First-principles data

When the recoil ejection of H from the surface of bare p(2×2) buckled-dimer (100) surface of silicon modified by adding 1.7 HBr per square nanometer (PKA: H with 1 H–Si bond to the surface, depth from topmost atom: 0.64 Å, direction: outward normal, cell: 1.18 nm², temperature: 0 K) is calculated with r2SCAN meta-GGA (remark: on a coarse k-mesh that may miss the band edges), the computed energy gap of the slab prior to the recoil event is 0.78 eV. We ran r2SCAN meta-GGA on a Ga atom (bonded to 4 O; to 5 O without the defect; 2.22 Å from the defect) at an O vacancy holding one H (charge +1; as H on metal; the missing O was bonded to 3 Ga; nearest metals Ga at 1.9 Å, Ga at 2.2 Å, Ga at 2.2 Å, Ga at 3.2 Å and Ga at 3.4 Å) in Ga2O3 (amorphous) (remark: not checked against measurements; a learned potential made the glass; without the cell's charged background, about 0.2 eV higher per unit of positive charge; with the core hole its sign may differ) and found that its initial-state contribution to the Ga 1s binding energy shift from the average over Ga atoms in the defect-free film is 0.71 eV and its initial-state Ga 1s core-level binding energy shift relative to the same atom in the defect-free structure is 0.74 eV. When the reaction Mo(NH3)P(PF3)2* → MoP(PF3)2* + NH3* on Mo/N-terminated β-Mo2N(001) is calculated with harmonic transition-state theory on rev-vdW-DF2 (remark: this method missed its lab check on barriers), the lg(k_fwd/s⁻¹) at 200 °C is 2.1, the lg(k_fwd/s⁻¹) at 300 °C is 4.0 and the lg(k_fwd/s⁻¹) at 400 °C is 5.4. When O vacancy with added F near the amorphous Al2O3/amorphous SiO2 interface (depth in a-Al2O3 = 1.2 Å, relative to interface 2) is calculated with HISS (remark: one site in one model; not checked against measurements), the Eb(F) at constant q = +1 (vs. free F atom, Eb > 0 means bound) is 6.87 eV and the energy released on binding a free F atom, with the Fermi level at the conduction-band minimum of amorphous Al2O3 is 2.55 eV. We ran r2SCAN meta-GGA on an O atom (bonded to 3 Ga; 3.79 Å from the defect) at interstitial H (charge -1; as a hydroxyl; nearest metals Zn at 2.4 Å, Ga at 2.4 Å, Zn at 2.5 Å, Zn at 2.7 Å and Zn at 2.7 Å) in amorphous Ga-Zn-O with Ga:Zn = 1:5 (remark: such values missed their lab check; a learned potential made the glass; metals trap two of the electrons, and in HSE06 such forms are almost never as stable as charge +1; includes a lasting rearrangement of the glass) and found that its ¹⁷O QCC (C_Q) is 5.29 MHz and its asymmetry parameter η of the electric field gradient tensor is 0.33. When Pt migration by the vacancy mechanism in NbAl3 (I4/mmm) (on Al's site, paired with a vacancy of Al) is calculated with optB86b-vdW on r2SCAN geometries (remark: not checked against measurements), the solute–vacancy binding energy (positive = attractive) is -0.22 eV. When the band of the antisymmetric C-H stretch of CH3 bonded to Al (2 modes per cell) at the reacting site before the step Cl* + AlMe2* → AlMe2Cl (earlier: AlMe2Cl monomer dissociates at its bond to Cl) on clean Rh(111) surface (1.0 nm² supercell) is calculated with r2SCAN+rVV10 (remark: such values missed their lab check in r2SCAN+rVV10), the ν̃_harm of the band's lowest-wavenumber component is 3091 cm-1 and the position of the band's highest-lying mode in the harmonic approximation is 3102 cm-1. When the point defect Co_i in rhombohedral bismuth triselenide (R-3m) is calculated with r2SCAN+rVV10 with HSE06 band edges (remark: a lower state may be missing; this method missed its lab check on levels), the zero-phonon transition energy for hole capture by the q = +1 defect is 0.58 eV and the reorganisation energy λ for hole capture by a centre of charge +1 is 0.40 eV. We ran r2SCAN meta-GGA on an In atom (bonded to 5 O; 3.41 Å from the defect) at an O vacancy with one H 2.7 Å away (charge -1; as H on metal; the missing O was bonded to 3 In and 1 Zn; the metals nearest to the vacant site are In at 1.5 Å, In at 2.1 Å, Zn at 2.2 Å, In at 2.4 Å and In at 3.7 Å) in amorphous In-Zn-O with In:Zn = 2:1 (remark: such values missed their lab check, which had only other elements; a learned potential made the glass; it may ionize in a larger cell; metals trap two of the electrons, and in HSE06 such forms are almost never as stable as charge +1) and found that its ¹¹⁵In C_Q is -122 MHz and its asymmetry parameter η of the electric field gradient tensor is 0.62. When a free-standing (101) slab of polar orthorhombic (Pca21) Hf0.5Zr0.5O2 with 12 cation layers (P along c, Hf and Zr ordered on alternate planes, 1×2 in-plane supercell, transfer of 1 O²⁻ per 74 Å² from the negative side to the positive side) is calculated with one-shot HSE06 on r2SCAN+rVV10 orbitals and geometries (remark: not checked against measurements; the bare film is only metastable), the formation energy per surface charge pair, referenced to the bare film (negative values are favorable) is -1.830 eV and the ionization energy shift with respect to the bare film (referenced to the bulk band edge, average of both faces) is -0.08 eV. When C on Si's site next to Si on C's site in 4H-SiC (P63mc) (4H polytype, charge +1, spin 1/2, on the hexagonal site of C and the quasi-cubic site of Si, about Cs symmetry, nucleus: Si with 1 C at 1.84 Å and 3 Si at 2.21 to 2.27 Å, part of the defect and with the most spin) is calculated with HSE06 hybrid DFT (remark: the isotropic part lacks core polarization), the ²⁹Si Fermi contact term is -14.0 MHz and the ²⁹Si anisotropic hyperfine parameter b (with A∥ = a + 2b) is -44.8 MHz. We ran r2SCAN ΔSCF on HSE06 geometries on an N atom (bonded to 3 Ga at 1.83 to 1.84 Å; 0.0 Å from the defect's centre; 1.0 Å into the GaN from the interface at the N face (000-1) of GaN) at an N dangling bond (backed by three Ga) (charge -1; 1.0 Å into the GaN from the interface at the N face (000-1) of GaN) in a stack of SiO2 on the polar faces of GaN (remark: atoms' shifts narrowly missed their lab check; one small model of the interface) and found that its N 1s CLS vs. the mean BE in the defect-free GaN interior is -2.02 eV. We ran r2SCAN meta-GGA on the Ga_Si-P_Ge associate in zincblende Si0.5Ge0.5 (an ordered alloy, charge 0, C3v symmetry, atom: the defect's P, with 3 Si and 1 Ga as neighbours) and found that its on-site IFC along the stiffest principal axis (rest of the lattice fixed) is 12.3 eV/Å², its on-site force constant along the intermediate principal axis (all other atoms fixed) is 12.3 eV/Å² and its on-site IFC (softest axis, other atoms fixed) is 11.0 eV/Å². When the band of the bend of OH bonded to Ga and In (mixed with the antisymmetric deformation of SiH3 bonded to O; the higher in wavenumber of 2 such; 2 modes per cell) at the reacting site before the step O-H* + O-SiH3* → (O)2SiH2* + H2 (earlier: SiH3(NiPr2) binds at O-H and loses NiPr2 as HNiPr2) on amorphous InGaZnO4 with 6.9 OH per nm² (1.2 nm² cell) is calculated with r2SCAN+rVV10 (remark: not checked against measurements; one small patch, and a learned potential made the glass), the out-of-plane IR intensity per cell is 12 km/mol. We ran HSE06 ΔSCF on r2SCAN+rVV10 geometries on a C atom (in C9H17N2Zr; bonded to 3 H and N; one of 4 alike) of the adsorbed product of the step O-H* + ZrCp(NMe2)3 → O-Zr(C5H5)(NMe2)2* + HNMe2 on hydroxylated α-Al2O3(0001) (5.1 terminal OH/nm², 5.1 bridging OH/nm²) (adsorption density 0.73 nm⁻²) (remark: not checked against measurements; the product may have lower forms) and found that its ΔEB(C 1s) vs. gas-phase CpZr[N(CH3)2]3 (C bonded to 3 H and N) is 0.90 eV. When a surface O atom (bonded to H and Zr, and to Zn of the adsorbate; level with the adsorbate-free surface's top heavy atom) beside the adsorbed product of the step O-H* + ZnEt2 → O-ZnEt* + C2H6 on hydroxylated monoclinic ZrO2(-111), with 2.3 terminal OH, 2.3 bridging OH and 2.3 H2O per nm² (coverage 0.75 per nm²) is calculated with PBEsol ΔSCF on r2SCAN+rVV10 geometries (remark: its lab check passed, but had no case like this; the product may have lower forms), the O 1s binding energy (referenced to the vacuum level of the adsorbate-free surface, calibrated to one measured line) is 535.94 eV and the O 1s chemical shift referenced to the substrate's own O 1s line is 1.29 eV.